With SevenNet-l3i5+D3(BJ) (machine-learned potential), we obtain for SrZn2F6 (space group C2/m) an E_f of -2.89 eV atom⁻¹. Calculations on Na3Ag2AuF6 (space group C2/m) with DFT-LDA yield an E_f of -1.92 eV atom⁻¹. With PET-OMAD-S (machine-learned potential), we obtain for SnPb3Te4 (space group Pm-3m, no. 221) an E_f of -0.35 eV atom⁻¹. With HSE, we obtain for SrMgAg2 (space group R-3m, no. 166) an E_f of -0.23 eV atom⁻¹. With rMS-RPBEl, we obtain for ordered AgAlSe0.5S1.5 (space group C2, no. 5) an E_f of -0.66 eV atom⁻¹. Calculations on ZnTiN2 (space group I-42d, no. 122) with r²SCAN yield an E_f of -1.06 eV atom⁻¹. With GGA-PBEsol, we obtain for VWRhNi (space group Pmmm, no. 47) an E_f of -0.20 eV atom⁻¹. Calculations on C4BiSbO6 (space group Cm) with OFR2 (remark: doubtful: it includes the strain energy of another functional's geometry) yield an E_f of -0.82 eV atom⁻¹. With GGA-PBEsol, we obtain for SrMgLa2 (space group Pmm2, no. 25) an E_f of 0.05 eV atom⁻¹. With r2SCAN+SOC, we obtain for CaLaCu2As2 (space group P-3m1, no. 164) an E_f of -1.01 eV atom⁻¹. With HSE, we obtain for Be3Cu5S6Se2 (space group P3m1) an E_f of -0.45 eV atom⁻¹. Calculations on ordered LiMgSb0.5As0.5 (space group P4mm, no. 99) with HSE yield an E_f of -0.65 eV atom⁻¹.